Computed values

With ωB97M-V/SMD//B3LYP-D4, we obtain for the transition state in the aqueous oxidation of the In-Sb bond of InCl2(H2O)-SbH2 (a cluster model of InSb) by Br2 (3 further explicit waters, etchant at 1 mol/L, one-step oxidation; at this point: In-Br forms, Sb-Br forms, In-Sb breaks and Br-Br breaks) an In-Sb Wiberg bond order (bond to the leaving group) of 0.89, a net atomic charge of the indium centre from intrinsic atomic orbitals of 0.91 e, an intrinsic atomic orbital (IAO) charge of the departing antimony of 0.26 e and an In-Br Wiberg bond order (forming bond) of 0.03.

With ωB97M-V/SMD//B3LYP-D4, we obtain for the intermediate in the aqueous oxidation of the In-Sb bond of In(OH)2(H2O)-SbH2 (a cluster model of InSb) by H2O2 (3 further explicit waters, etchant at 1 mol/L, multistep oxidation; at this point: with the bond whole and a new group other than water on the metal) an In-Sb Wiberg bond order (bond to the leaving group) of 1, a net atomic charge of the indium centre from intrinsic atomic orbitals of 1.19 e and an intrinsic atomic orbital (IAO) charge of the departing antimony of 0.12 e.

With ωB97M-V/SMD//B3LYP-D4, we obtain for the TS1 structure for attack of HBr on InCl2(H2O)-SbH2 (a molecular model of InSb) leading to In–Sb cleavage in water (3 further explicit waters, etchant at 1 mol/L, its parts already together, a path on which the metal first binds the new group; at this point: In-Br forms) an In-Sb Wiberg bond order (bond to the leaving group) of 1, a net atomic charge of the indium centre from intrinsic atomic orbitals of 0.84 e, an intrinsic atomic orbital (IAO) charge of the departing antimony of 0.18 e and an In-Br Wiberg bond order (forming bond) of 0.25.

With ωB97M-V/SMD//B3LYP-D4, we obtain for the first transition state in the aqueous cleavage of the In-Sb bond of InCl2(H2O)-SbH2 (a cluster model of InSb) by HF (3 further explicit waters, etchant at 1 mol/L, a path on which the metal first binds the new group; at this point: In-F forms) an In-Sb Wiberg bond order (bond to the leaving group) of 0.98, a net atomic charge of the indium centre from intrinsic atomic orbitals of 0.96 e, an intrinsic atomic orbital (IAO) charge of the departing antimony of 0.15 e and an In-F Wiberg bond order (forming bond) of 0.14.